First-principles data

PbMn3P3O12 (Imma) by r2SCAN+U → energy separation to the next valence band of the same spin 0.00 eV
FeLiGe2O6 (C2/c) by r2SCAN+U → energy separation to the next valence band of the same spin 0.09 eV
Ba3CeCr2O9 (C2) by r2SCAN+U → energy separation to the next valence band of the same spin 0.01 eV
scheelite RuRbO4 by r2SCAN → energy separation to the next valence band of the same spin 2.36 eV
C24H18CuN8O2 (P-1) by r2SCAN+rVV10 → energy separation to the next valence band of the same spin 0.43 eV
Os2La5O12 (C2/m) by r2SCAN → energy separation to the next valence band of the same spin 0.06 eV
Np3Pb2S8 (C2/m) by r2SCAN+rVV10 → energy separation to the next valence band of the same spin 0.07 eV
MnCdO2Cl (P21/m) by r2SCAN+U → energy separation to the next valence band of the same spin 0.14 eV
PuSmK2Te4 (P2/m) by r2SCAN+rVV10 → energy separation to the next valence band of the same spin 0.06 eV
Zr3MnK2S8 (R3m) by r2SCAN+rVV10 → energy separation to the next valence band of the same spin 0.19 eV
VCrAsO6 (P42nm) by r2SCAN+U → energy separation to the next valence band of the same spin 0.36 eV
VNbPaO6 (P-31c) by r2SCAN+U → energy separation to the next valence band of the same spin 0.09 eV
UCeBa2O6 (C2/m) by r2SCAN+U → energy separation to the next valence band of the same spin 2.83 eV, energy offset to the valence-band maximum of the other spin channel 1.61 eV
KCuFe2Cl8 (P-3) by r2SCAN+U+rVV10 → energy separation to the next valence band of the same spin 0.00 eV
IrPdBa2O6 (C2/m) by r2SCAN → energy separation to the next valence band of the same spin 0.09 eV
WFeCa2O6 (P-1) by r2SCAN+U → energy separation to the next valence band of the same spin 1.15 eV
Sc3MnK3Se8 (R-3m) by r2SCAN+rVV10 → energy separation to the next valence band of the same spin 0.00 eV
Cr3AlLi4O8 (P-1) by r2SCAN+U → energy separation to the next valence band of the same spin 0.14 eV
SrNF (C2/m) by r2SCAN → energy separation to the next valence band of the same spin 0.15 eV
BrF4·2HF (Pc) by r2SCAN+rVV10 → energy separation to the next valence band of the same spin 0.00 eV
CuBa2Si2O7 (P-421m) by r2SCAN → energy separation to the next valence band of the same spin 0.00 eV
CuAgCs2F6 (I4/mmm) by r2SCAN → energy separation to the next valence band of the same spin 0.24 eV
C8H5NiS3Se2 (P21) by r2SCAN+rVV10 → energy separation to the next valence band of the same spin 0.00 eV
Pu3CuK2O12 (C2/m) by r2SCAN → energy separation to the next valence band of the same spin 0.31 eV